First-principles data

Crystal & Space group & Case & Theory & Remark & Result \\
\hline
hexagonal GaN & - & Ca–P defect pair (Ca$_\text{Ga}$–P$_\text{N}$), total spin moment of 1 μB in the +2 charge state and 0 μB in the +1 charge state, with a metastable structure in the +1 charge state & HSE06 & it has rearranged away from the named sites; one charge is never the lowest (negative U); such barriers missed their lab check, and real ones can be far lower & classical e⁻ capture barrier (CCD curve crossing, q$_{initial}$ = +2) 1.06 eV; E$_b$ (Marcus), electron capture, q = +2 1.04 eV; Marcus barrier for hole capture in charge state +1 0.00 eV \\
diamond cubic Si & - & Zn–Ni defect pair (Zn$_\text{Si}$–Ni$_\text{i}$), charge 0, spin 1, about C3v symmetry, nucleus: Si with 4 Si at 2.36 Å, 5.99 Å from the atom with the most spin, mean of 6 alike & DD-PBE0 on HSE06 geometries & the ground state is unsure & spin-up minus spin-down electron count in the atom's Voronoi cell 0.023 electrons \\
amorphous ternary oxide containing indium and gallium in a mole ratio of 1 to 5 & - & O atom (bonded to 3 Ga; 3.91 Å from the defect) at an O vacancy holding one H (charge +1; as H on metal; the missing O was bonded to 3 Ga; nearest metals Ga at 1.9 Å, Ga at 2.2 Å, Ga at 2.5 Å, Ga at 3.4 Å and Ga at 3.4 Å) & HSE06 on r2SCAN geometries & such values missed their lab check; a learned potential made the glass; includes a lasting rearrangement of the glass & ¹⁷O C_Q 6.28 MHz \\
P21/c monoclinic phase of Hf$_{0.5}$Zr$_{0.5}$O$_2$ with Ca dopants at 6.25% of cation sites and charge-neutralizing O vacancies at 3.12% of sites & - & polar-phase (111) in-plane lattice, ε$_∥$ = +2%, this phase in its lowest-energy epitaxial orientation, single quasirandom Hf$_{15}$Zr$_{15}$Ca$_2$O$_{62}$ supercell & r2SCAN+rVV10 & not checked against measurements & energy referenced to the polar Pca21 film -2.5 meV per formula unit \\
surface-bound atomic sulfur on copper (100) & - & S at 1.7 at./nm², strongest binding site & rev-vdW-DF2 & - & wavenumber ν̃ of the lowest of three localised sulfur vibrations in a static lattice 206 cm⁻¹; intermediate frequency among the three frozen-host vibrational modes of the sulfur atom 212 cm⁻¹; S vibrational frequency (highest of three modes, frozen lattice) 267 cm⁻¹ \\
α-Al$_2$O$_3$ & - & W interstitial defect (W$_\text{i}$), q = +2, S = 1, approximate S$_6$ symmetry & DD-PBE0 on HSE06 geometries & - & total spin population on the Al atoms 0.05 electrons; total spin population on the O atoms 0.49 electrons; total spin population on the W atoms 1.46 electrons \\
α-cristobalite SiO$_2$(101) at a hydroxyl coverage of 4.9 nm⁻² (one OH per silanol Si) & - & reaction O-H* + Al2Me6 → O-Al2Me5* + CH4 (first ligand exchange), cell area 1.63 nm² & r2SCAN+rVV10 & - & newly formed Al–O bond distance in the final state 1.75 Å \\
(2×2)-O_fcc/Ir(111) at θ_O = 0.25 & - & C atom (bonded to 3 H and C) of intact adsorbed EtCOOH, 0.98 nm⁻² coverage & PBEsol ΔSCF on r2SCAN+rVV10 geometries & its lab check passed, but had no case like this; at best metastable, as a reacted form is lower; the hole is probably overscreened in this small cell & E$_B$(C 1s) (E$_F$ = 0, calibrated to one experimental line) 284.76 eV \\
Mg/Si co-doped rocksalt Al$_{0.75}$Sc$_{0.25}$N with 4.17% Mg and 4.17% Si on the cation sites & - & no applied stress, one SQS realization with cell contents Al$_{32}$Sc$_{12}$Si$_2$Mg$_2$N$_{48}$ & PBEsol & not checked against measurements & a-axis length 4.174 Å \\
GeTe & R3m & polar rhombohedral structure, in biaxial tension in (0001), equal strains in the plane, free along its normal & r²SCAN & past the first instability in r2SCAN & out-of-plane strain at 4% biaxial strain -3.8 %; out-of-plane strain at 6% biaxial strain -5.5 %; out-of-plane strain at 8% biaxial strain -7.0 %; out-of-plane strain at 10% biaxial strain -8.5 %; out-of-plane strain at 12% biaxial strain -10.1 %; out-of-plane strain at 14% biaxial strain -12.8 % \\
hydroxylated monoclinic ZrO2(-111), with 4.5 bridging OH per nm² & - & C atom (in C6H4N3; bonded to N and 2 C; one of 2 alike) of reacted benzotriazole (split into C6H4N3 (on Zr) and H (on O)), coverage 0.75 per nm² & HSE06 ΔSCF on r2SCAN+rVV10 geometries & not checked against measurements; other products may be lower & core-level C 1s binding-energy shift (relative to C bonded to N and 2 C in gaseous benzotriazole, a mean over 2 such atoms) -1.26 eV \\
interstitial H in amorphous In-Si oxide (In:Si = 14:1) & - & 152-atom sample no. 6, Fermi level at the conduction band minimum, against ½H2 & HSE06 (relaxed in HSE06) & a learned potential made the glass; not checked against measurements & formation energy at the most stable site in charge state +1 -1.65 eV; formation energy at the most stable site in charge state -1 (hydride only at charge -1) 1.30 eV \\
saddle point (TS) located for the gas-phase silylation Hf(N(CH$_3$)$_2$)4 + SiHCl$_3$ → Hf(N(CH$_3$)$_2$)3(SiCl$_3$) + HN(CH$_3$)$_2$ & - & reaction path with spin multiplicity 1 & ωB97X-D3(BJ) & - & bond-breaking Hf···N distance 2.17 Å; Hf-N Mayer bond order (breaking bond) 0.66; bond-breaking H···Si distance 1.81 Å; H-Si Mayer bond order (breaking bond) 0.77; r_Hf–Si (forming bond) 4.24 Å; Mayer bond order of the forming Hf-Si bond 0.04 \\
alpha-quartz GeO$_2$ & P3$_1$21 & Al–N defect pair (Al$_\text{Ge}$–N$_\text{O}$), charge +1, C1 symmetry, further mode above the host's phonon bands: the only one, largest on an O with 1 Al and 1 Ge as neighbours & r²SCAN & - & harmonic vibrational frequency 1041 cm⁻¹ \\
the aqueous cleavage of the Si-Si bond of SiF3-Si(SiH3)2GeH3 (a cluster model of SiGe) by water & - & 3 further explicit waters, in pure water, an alternative to the lowest path found, associative path & ωB97M-V/C-PCM//B3LYP-D4 & this method missed its lab check & activation free energy at 25 °C (largest rise from the reactants or any earlier minimum) 91.4 kJ mol⁻¹ \\
gaseous SnF(OH) & - & name: fluoro(hydroxo)tin & G0W0@ωB97X-D3(BJ)//ωB97X-D3(BJ) & - & ionisation energy of occupied level 1, counted from the highest, degenerate levels grouped 10.7 eV \\
elementary step AlI$_3$* → AlI$_2$* + I* on NiAl(110) (Al/Ni termination) precovered with 3.0 ethylcyclopentadienyl (EtCp) per nm² & - & supercell area of 1.64 nm² & optB88-vdW//rev-vdW-DF2 & the same calculation in rev-vdW-DF2 missed its lab check on clean surfaces' barriers; the saddle has no imaginary mode on a rigid slab; any barrier to entering the layer is left out & transition-state energy relative to the gas-phase reactant -0.57 eV \\
amorphous ternary oxide containing indium and gallium in a mole ratio of 1 to 1 & - & O atom (bonded to 3 In and 1 Ga; 3.91 Å from the defect) at an O vacancy holding two H (charge +2; as one H on metal and a hydroxyl; the missing O was bonded to 2 In and 2 Ga; nearest metals Ga at 2.0 Å, In at 2.3 Å, Ga at 2.3 Å, In at 3.0 Å and In at 3.3 Å) & r²SCAN & such values missed their lab check; a learned potential made the glass & ¹⁷O C_Q -2.55 MHz; electric field gradient asymmetry parameter 0.42 \\
BiSbTe$_3$ & P2/m & Cr interstitial defect (Cr$_\text{i}$), ordered compound, μ$_i$ set to the pure elements & rev-vdW-DF2 with HSE06 band edges & an unsure finite-size correction; a lower state may be missing; not checked against measurements & defect formation energy with E$_F$ halfway between the VBM and CBM 1.05 eV; thermodynamically stable charge state at E$_F$ = E$_{VBM}$ + E$_g$/2 1 e \\
Al$_7$BN$_8$ & Cm & substitutional Si impurity at the N site (Si$_\text{N}$), ordered alloy structure, 2a position with a local environment of 1 B and 3 Al, site–neighbour distances averaging 1.83 Å & HSE06 & a charge may not be stable; the host's gap may be too narrow; not checked against measurements & transition level (4+/3+) above E$_v$ 2.06 eV; transition level (4+/3+) below E$_c$ 2.98 eV \\
near-interfacial V_O in an amorphous HfO$_2$/Al$_2$O$_3$ bilayer, both layers amorphous & - & at a depth of 3.0 Å in amorphous HfO$_2$ from interface 1, 3-fold coordinated by Hf & r²SCAN & one site in one model; not converged with the cell's size; a lower structure may be missing; the same calculation in HSE06 missed its lab check & thermodynamic charge-state transition energy (+2/0) measured from the valence band top of amorphous HfO$_2$ 3.22 eV \\
amorphous Ga-Zn oxide (Ga:Zn = 2:1) & - & Ga atom (bonded to 4 O; 3.25 Å from the defect) at an O vacancy (charge +2; the missing O was bonded to 2 Ga and 1 Zn; nearest metals Zn at 2.2 Å, Ga at 2.7 Å, Ga at 3.3 Å, Ga at 3.5 Å and Zn at 3.5 Å) & r²SCAN & such values missed their lab check; a learned potential made the glass & nuclear quadrupole coupling constant C_Q of ⁷¹Ga 18.1 MHz; electric field gradient asymmetry parameter 0.68 \\
amorphous ternary oxide containing gallium and zinc in a mole ratio of 5 to 1 & - & Ga atom (bonded to 4 O at 1.83 to 1.86 Å), defect-free, melt-quenched sample 3 & LAK on r2SCAN geometries & such values missed their lab check; a learned potential made the glass & nuclear quadrupole coupling constant C_Q of ⁷¹Ga 4.0 MHz \\
initially adsorbate-free Mo(110) slab with N added at an areal density of 7.2 nm⁻² & - & recoil ejection of MoN from the surface, outward normal recoil on the MoN moiety as a whole, bridging ligands shared with neighbours included, surface coordination 10 Mo-Mo/1 Mo-N/2 N-Mo, Mo 1.01 Å down from the highest atom, 0.84 nm² surface cell, 0 K & RPBE on r2SCAN geometries & the same calculation in r2SCAN missed its lab check on differences between elements' cohesive energies & energy cost of removing a neutral MoN group with both fragment and surface held rigid 10.40 eV \\